Compound; Space group; Case; Theory; Remark; Result
monoclinic arsenic selenide; -; Al substitutional on As (AlAs), 4e site at (0.37, 0.2, 0.76), most favorable growth conditions for the defect; r²SCAN+rVV10 with HSE06 band edges; further charges may be stable; formation energy with Fermi level in mid gap 0.79 eV
Zn2TeSe; Cm; Al on Zn's site, site 2a at 0 0 0, in the growth that favours it most; r²SCAN+rVV10 with HSE06 band edges; -; "formation energy with Fermi level at valence band top (charge +1) -0.87 eV; formation energy with Fermi level at valence band top (charge 0) 1.22 eV; formation energy with Fermi level at valence band top (charge -1) 4.01 eV"
alpha-quartz silicon dioxide; -; B–C complex (BSi–CSi); DFT-HSE06; -; "binding energy (positive if they attract) (B_Si(0) + C_Si(0) → B_Si–C_Si(0)) 1.00 eV; binding energy (positive if they attract) (B_Si(-1) + C_Si(0) → B_Si–C_Si(-1)) -0.16 eV"
In4Se5S(401) slab; C2/m; top layer a half-occupied layer of Se2S, then In; r²SCAN+rVV10; -; "outer atoms move out from slab middle (S) -0.11 Å; outer atoms move out from slab middle (Se) 0.01 Å"